At the r²SCAN+rVV10 level, CsInO2 in I-42d, tetragonal shows a theoretical density of 5.66 g/cm3, a formation energy with respect to competing phases of 14 meV/atom and an E_coh per atom of 4.01 eV atom⁻¹.
At the r²SCAN+U+rVV10 level, BaMn2O4 in Ama2, orthorhombic shows a V/N of 13.0 A^3/atom.
According to DFT (PBE), NaLuTe2 in R-3m, rhombohedral has a V/N of 31.1 A^3/atom.
At the r²SCAN+D4 level, PBr2Cl11 in C2, monoclinic shows a formation enthalpy of -0.44 eV atom⁻¹.
According to DFT (r2SCAN), Ca3Mn2N2F4 in R-3m has a formation enthalpy of -2.60 eV atom⁻¹.
At the r²SCAN+U level, Li2CrCl3F in C2/m shows a V/N of 18.1 A^3/atom.
According to DFT (r2SCAN), HfIrGe in Pnma, orthorhombic has a V/N of 16.9 A^3/atom.
At the DFT (r2SCAN) level, KPt2Si in P4/mmm (no spin) shows a theoretical density of 8.60 g/cm3, an E_coh per atom of 4.65 eV atom⁻¹ and an electronic DOS g(E_F) of 0.20 per eV per atom.
At the the Bethe-Salpeter equation (on r²SCAN's bands) level, Tl2HfCl6 in Fm-3m, cubic shows a BSE binding energy of the lowest singlet exciton of 1.265 eV, an energy offset ΔE of the lowest optically bright exciton from the lowest singlet state of 312 meV, an energy of the first non-dark singlet exciton relative to the lowest singlet of 312 meV, a first bright exciton's total oscillator strength of 2.59 per nm³, a lowest bright exciton oscillator strength for optimally polarised light of 2.6 per nm³ and an exciton singlet–triplet splitting of 194.0 meV.
At the r²SCAN+U+rVV10 level, CrMoCl6 in P-31m, trigonal shows a net magnetization of 0.00 μB per atom.
According to r²SCAN+U, LiMnGaF6 in P42nm has a theoretical density of 3.99 g/cm3 and a formation energy with respect to competing phases of 9 meV/atom.
According to DFT (r2SCAN), YbBeO2 in I-42d, tetragonal has a V/N of 10.4 A^3/atom.
At the DFT (r2SCAN) level, FeTlAs in P-1, triclinic shows a theoretical density of 8.16 g/cm3, a formation energy with respect to competing phases of -6 meV/atom and an E_coh per atom of 3.28 eV atom⁻¹.
At the DFT (r2SCAN) level, Li3Mg2OsO6 in Fddd shows a formation enthalpy of -2.21 eV atom⁻¹.
At the DFT (r2SCAN) level, RbKPd in F-43m, cubic shows a theoretical density of 3.08 g/cm3 and an E_coh per atom of 1.79 eV atom⁻¹.
According to DFT (r2SCAN), CaMgZnAs2 in P3m1 has a net magnetization of 0.00 μB per atom.